Computed values

GdPdGe (P-62m) / MACE-MPA-0 (machine-learned potential) (remark: without LO-TO splitting) / highest zone-center phonon: 168 cm⁻¹